Task: estimate the LAK on r²SCAN geometries result for an O atom (neighbours Ga at 1.83 Å (which has 4 O), Zn at 1.98 Å (4 O), In at 2.16 Å (5 O), In at 2.57 Å (5 O); 3.87 Å from the defect) at an O vacancy (charge +2; the missing O was bonded to 3 In and 1 Zn; nearest metals Zn at 1.9 Å, In at 2.3 Å, In at 2.4 Å, In at 2.6 Å and In at 3.4 Å) in amorphous In-Ga-Zn oxide (In:Ga:Zn = 3:1:2) (remark: such values missed their lab check; a learned potential made the glass; includes a lasting rearrangement of the glass).
Answer: oxygen-17 quadrupolar coupling C_Q -3.53 MHz and electric field gradient asymmetry parameter 0.40

Task: estimate the DD-r²SCAN result for Fe$_{\mathrm{i}}$ in α-quartz SiO$_{2}$ (total magnetization (μB): 3 for q = -1, 2 for q = -2, metastable minimum for q = -1) (remark: a real capture probably passes through an excited state; such barriers missed their lab check, and real ones can be far lower).
Answer: classical e⁻ capture barrier (CCD curve crossing, q$_{initial}$ = -1) 0.03 eV and activation barrier for capture of an electron at charge -1, Marcus model 0.03 eV

Task: estimate the HSE06 on r²SCAN geometries result for an O atom (bonded to 1 In, 1 Ga and 2 Zn at 1.91 to 2.37 Å) in a-InGaZnO$_{4}$ (cooling rate 270 K/ps) (undefected host, quenched structure no. 4) (remark: such values missed their lab check; a learned potential made the glass).
Answer: oxygen-17 quadrupolar coupling C_Q 5.63 MHz

Q: What does transition-state theory on rev-vdW-DF2//r²SCAN+rVV10 give for the reaction Si-H* + HfCp2Me2 → Si-Me* + HfH(C5H5)2Me (HfCp2Me2 = bis(cyclopentadienyl)dimethylhafnium) on Si(100) (2×1) reconstructed surface with every dimer atom capped by one H (surface cell area 1.18 nm², p = 10 Pa) (remark: this method missed its lab check on sticking probabilities; with estimated vibrations)?
A: The log10 of the surface reaction rate constant relative to the adsorbed state, k in s⁻¹, T = 250 °C is 0.3.

Task: estimate the scalar-relativistic r²SCAN result for a neutral Ru atom interacting with a neutral I atom in vacuum (spin-polarized (unrestricted), lowest state found).
Answer: excess of α over β electrons at an interatomic distance of 0.9 Å 1, excess of α over β electrons at an interatomic distance of 1 Å 1, excess of α over β electrons at an interatomic distance of 1.1 Å 1, excess of α over β electrons at an interatomic distance of 1.2 Å 1, excess of α over β electrons at an interatomic distance of 1.3 Å 3 and excess of α over β electrons at an interatomic distance of 1.4 Å 1

Task: estimate the r²SCAN+rVV10 result for tetragonal (P4mm) PbTiO$_{3}$(001) sandwiched between short-circuited V(001) electrodes (16 cation planes thick, ending in TiO2 below and PbO above, bcc V strained to fit the film, abrupt single-domain model, polarized toward the top interface, at the interface that the polarization points toward) (remark: not checked against measurements; the electrode is strained by up to 7.9%).
Answer: distance along the interface normal from the film's last cations to the 1st electrode layer 2.27 angstrom, out-of-plane buckling of the electrode's atomic layer adjacent to the film 0.77 angstrom, areal Bader charge density of the nearer half of the electrode 2.69 e/nm², mean QTAIM charge of the outermost O atoms in the film -1.25 e and furthest extent of the film's oxygen beyond its last cation layer towards the electrode -0.09 angstrom

Task: estimate the rev-vdW-DF2//r²SCAN+rVV10 result for the reaction Hf* + F* + CF3COOH(g) → Hf(CF3COO)* + HF(g) at a top Hf atom (originally bonded to already come out onto the surface, 6.3 Å from its site, and has 6 F) on fluorinated monoclinic HfO2(-111), with 18.3 F per nm² (in a rebuilt form of the surface, 1.31 nm² cell) (remark: not checked against measurements; the surface has many rebuilt forms, and lower ones may exist; the surface is metastable, as it has a lower form).
Answer: ΔE$_{uptake}$ of the ligand 0.20 eV

Q: What does harmonic transition-state theory on RPBE//rev-vdW-DF2 give for conversion of surface-bound cyclo[CCHCH(O)CHCH] to cyclo[CCCH(O)CHCH] by O adatoms, with OH* as co-product, on Ir(211)?
A: The log10 of the forward reaction rate per site in s⁻¹ at unit coverages and 200 °C is -6.4, the log10 of the forward reaction rate per site in s⁻¹ at unit coverages and 300 °C is -3.0, the log10 of the forward reaction rate per site in s⁻¹ at unit coverages and 400 °C is -0.5 and the log10 of the reverse rate coefficient in s⁻¹ per surface site at 300 °C, for unit coverages of the reacting species is -0.9.

Q: What does scalar-relativistic MP2 give for a neutral F atom interacting with a neutral Fe atom in vacuum (lowest state found, referenced to the free atoms) (remark: not checked against measurements)?
A: The V(r = 0.9 Å) is 47.20 eV, the V(r = 1 Å) is 27.40 eV, the V(r = 1.1 Å) is 14.86 eV, the V(r = 1.2 Å) is 6.573 eV, the V(r = 1.3 Å) is 1.624 eV and the V(r = 1.4 Å) is -1.456 eV.

Task: estimate the PBE0-D3(BJ)/SMD//B3LYP-D4 result for F⁻-induced Si–N bond scission in Si(NH$_{2}$)F$_{2}$-NH$_{2}$ (a cluster representing silicon nitride) in water (associative attack at 1 molar etchant, with 3 more water molecules included explicitly) (remark: this method missed its lab check).
Answer: relative Gibbs energy of TS4 (Si-F bond forming, 25 °C, separated reactants = 0) 36.9 kJ mol⁻¹, ΔG$_{IM4}$ relative to the sum of the isolated reactants (adduct, T = 25 °C) -8.0 kJ mol⁻¹, free energy of the fifth transition state (hydrogen transfer) with respect to the isolated reactants at 25 °C -8.5 kJ mol⁻¹, ΔG of the fifth intermediate (adduct) vs. separated reactants at 25 °C -12.3 kJ mol⁻¹, Gibbs energy of the sixth transition state relative to the separated reactants (H transfer, 25 °C) -1.1 kJ/mol and G$_{rel}$ of intermediate 6 (adduct, 25 °C, zero at isolated reactants) -0.6 kJ mol⁻¹

Q: What does r2SCAN meta-GGA give for ordered Mg$_{0.5}$Zn$_{0.5}$Ag in No. 225 (remark: not checked against measurements)?
A: The squared Drude plasma energy is 79.8 eV².

Q: What does r²SCAN with HSE06 band edges give for Zr on Cu's site in Cu2O in Pn-3m (in the growth that favours it most, with chemical potentials relative to the elements of -8.1 eV for Zr and 0 eV for Cu) (remark: an unsure finite-size correction; not checked against measurements)?
A: The formation energy at the VBM for charge state +3 is 3.75 eV.

Task: estimate the DLPNO-CCSD(T)/CBS//B3LYP-D4 plus ωB97M-V/SMD solvation result for the aqueous oxidation of the Si-H bond of Si(SiH3)(CH3)(OH)-H (a cluster model of silicon with carbon) by H2O2 (3 additional explicit water molecules, 1 M etchant, single-step oxidation, alternative to the lowest pathway found) (remark: this method missed its lab check).
Answer: ΔG‡(25 °C, largest rise from reactants or any earlier minimum) 138.2 kJ mol⁻¹

Task: estimate the scalar-relativistic PBE0 result for an isolated pair of neutral Co and Rh atoms (lowest electronic state found, relative to the separate atoms) (remark: not checked against measurements).
Answer: V(r = 0.3 Å) 7796.4 eV, V(r = 0.35 Å) 5236.0 eV, V(r = 0.4 Å) 3631.6 eV, V(r = 0.45 Å) 2593.7 eV, V(r = 0.5 Å) 1905.0 eV and V(r = 0.6 Å) 1014.7 eV

Q: What does rev-vdW-DF2//r²SCAN+rVV10 give for m-ZrO$_{2}$($\bar{1}$11) with 4.5 bridging OH nm⁻², after Cl substitution of 1.5 OH nm⁻² (A = 1.33 nm² per surface cell)?
A: The vacuum potential energy step change from the unmodified surface, relative to the deep-slab potential is 0.55 eV.

Task: estimate the r²SCAN+rVV10 result for the reaction HF(g) → HF(surface, split or whole) on initially clean rutile TiO$_{2}$(110) with 1.7 adsorbed HF molecules per nm² (A = 1.15 nm² per surface cell) (remark: not checked against measurements; a rebuilt layer, which a real surface needn't reach; sensitive to the slab's thickness).
Answer: ΔE$_{r}$ averaged over coverage from 0 to this value -1.69 eV and mean energy of reaction for raising the coverage from 0.9 per nm² to this value -1.67 eV